Computed values

- zircon-type EuCrO$_{4}$: DFT (r2SCAN) Re ε$_{r}$ at 633 nm wavelength 4.5, imaginary permittivity ε″ at 633 nm 0.63
- monoclinic Y$_{3}$Au$_{7}$Si$_{4}$ in C2/m, No. 12: DFT (r2SCAN) Re ε$_{r}$ at 633 nm wavelength 3.0, imaginary permittivity ε″ at 633 nm 23
- tetragonal CoNi$_{2}$Ga$_{4}$ in I4/mmm, No. 139: DFT (r2SCAN) Re ε$_{r}$ at 633 nm wavelength 0.69, imaginary permittivity ε″ at 633 nm 14
- orthorhombic BaCu$_{3}$In$_{3}$ in Pmmn, No. 59: DFT (r2SCAN) Re ε$_{r}$ at 633 nm wavelength -8.7, imaginary permittivity ε″ at 633 nm 13
- La2Rh3PdIn2 in P3m1: DFT (r2SCAN) Re ε$_{r}$ at 633 nm wavelength 0.35, imaginary permittivity ε″ at 633 nm 17
- orthorhombic MgIn$_{2}$ in Cmcm, No. 63: DFT (r2SCAN) Re ε$_{r}$ at 633 nm wavelength -41, imaginary permittivity ε″ at 633 nm 16
- tetragonal Cu$_{9}$Ga$_{2}$Al in P4/mmm, No. 123: DFT (r2SCAN) Re ε$_{r}$ at 633 nm wavelength -8.8, imaginary permittivity ε″ at 633 nm 7.7
- tetragonal La$_{5}$Ru$_{2}$Au in I4/mcm, No. 140: DFT (r2SCAN) Re ε$_{r}$ at 633 nm wavelength -7.3, imaginary permittivity ε″ at 633 nm 23
- orthorhombic Ca$_{4}$AuSnN$_{2}$ in Amm2, No. 38: DFT (r2SCAN) Re ε$_{r}$ at 633 nm wavelength 6.2, imaginary permittivity ε″ at 633 nm 7.1
- YCoSi2 in Cmcm: DFT (r2SCAN) Re ε$_{r}$ at 633 nm wavelength 1.8, imaginary permittivity ε″ at 633 nm 11
- tetragonal BaRhIrSb$_{2}$ in I$\bar{4}$m2, No. 119: r2SCAN+rVV10 Re ε$_{r}$ at 633 nm wavelength 1.5, imaginary permittivity ε″ at 633 nm 14
- LaTiAlGe2 in I-4m2: DFT (r2SCAN) Re ε$_{r}$ at 633 nm wavelength 1.9, imaginary permittivity ε″ at 633 nm 22